{"formula": "TiNbO4", "sg": "Pmma", "xc": "SCAN", "remark": "doubtful: it includes the strain energy of another functional's geometry", "formation energy [eV/atom]": -3.0}
{"formula": "rhombohedral ordered Cd₀.₂₅Hg₀.₇₅Se₀.₁₂₅S₀.₁₂₅Te₀.₇₅", "sg": "R3m", "xc": "GGA-PBE", "remark": "doubtful: it includes the strain energy of another functional's geometry", "formation energy [eV/atom]": -0.2}
{"formula": "cubic CuIn₂", "sg": "Fm-3m", "xc": "PET-OMat-S (machine-learned potential)", "formation energy [eV/atom]": 0.0}
{"formula": "cubic ordered SrTe₀.₇₅Se₀.₂₅", "sg": "Pm-3m", "xc": "GGA-PBEsol", "formation energy [eV/atom]": -1.8}
{"formula": "Cu3PAs", "sg": "P-6m2", "xc": "PET-OMAD-S (machine-learned potential)", "formation energy [eV/atom]": 0.2}
{"formula": "CsTaS3", "sg": "P63mc", "xc": "r²SCAN+rVV10", "remark": "doubtful: it includes the strain energy of another functional's geometry", "formation energy [eV/atom]": -1.4}
{"formula": "tetragonal ordered Ba₀.₅Sr₀.₅TaO₃", "sg": "P4/mmm", "xc": "r²SCAN", "formation energy [eV/atom]": -3.1}
{"formula": "rhombohedral Cu₂PtNi", "sg": "R3m", "xc": "MACE-MPA-0 (machine-learned potential)", "formation energy [eV/atom]": 0.0}
{"formula": "rhombohedral Cd₃Be₂S₅", "sg": "R3m", "xc": "PBE+SOC", "remark": "doubtful: it includes the strain energy of another functional's geometry", "formation energy [eV/atom]": -0.6}
{"formula": "orthorhombic W₂TeO₉", "sg": "Cmmm", "xc": "GGA-PBEsol", "formation energy [eV/atom]": -1.8}
{"formula": "tetragonal Sr₃ZrTi₂O₉", "sg": "P4/mmm", "xc": "GGA-PBEsol", "formation energy [eV/atom]": -3.3}
{"formula": "monoclinic LaVSe₄", "sg": "P2/m", "xc": "LDA", "remark": "doubtful: it includes the strain energy of another functional's geometry", "formation energy [eV/atom]": -0.9}
{"formula": "Fe5Co2Ni3", "sg": "P2/m", "xc": "LDA", "formation energy [eV/atom]": 0.0}
{"formula": "Heusler AuAgZn₂", "xc": "GGA-PBE", "formation energy [eV/atom]": -0.2}
{"formula": "orthorhombic SnSeO₄", "sg": "Pnma", "xc": "MACE-MPA-0 (machine-learned potential)", "formation energy [eV/atom]": -1.1}
{"formula": "HfSnS3Se", "sg": "P3m1", "xc": "r²SCAN", "remark": "doubtful: it includes the strain energy of another functional's geometry", "formation energy [eV/atom]": -1.1}
{"formula": "SrVAs2", "sg": "P21/c", "xc": "WC", "remark": "doubtful: it includes the strain energy of another functional's geometry", "formation energy [eV/atom]": -0.6}
{"formula": "monoclinic InAg₇S₄", "sg": "C2/m", "xc": "RPBE+D3", "remark": "doubtful: it includes the strain energy of another functional's geometry", "formation energy [eV/atom]": 0.0}
{"formula": "rock salt carborundum", "sg": "Fm-3m", "xc": "GGA-PBE", "remark": "doubtful: it includes the strain energy of another functional's geometry", "formation energy [eV/atom]": 0.5, "experimental value": "SiC (cubic, beta, F-43m): formation enthalpy -65.3 kJ/mol, or -0.338 eV/atom (298.15 K)"}
{"formula": "trigonal MoHfC₂", "sg": "P-3m1", "xc": "LDA", "formation energy [eV/atom]": -0.1}
{"formula": "orthorhombic Sr₂Pr₂Fe₄O₁₁", "sg": "Cmmm", "xc": "PBE+U", "formation energy [eV/atom]": -2.6}
{"formula": "hexagonal Ga₂NP", "sg": "P-6m2", "xc": "LDA", "remark": "doubtful: it includes the strain energy of another functional's geometry", "formation energy [eV/atom]": 0.4}
{"formula": "monoclinic TaTi₃Si₄", "sg": "Pm", "xc": "LAK", "remark": "doubtful: it includes the strain energy of another functional's geometry", "formation energy [eV/atom]": -0.6}
{"formula": "trigonal ordered Cd₀.₅Zn₀.₅S₀.₅Se₀.₅", "sg": "P3m1", "xc": "MACE-MPA-0 (machine-learned potential)", "formation energy [eV/atom]": -0.6}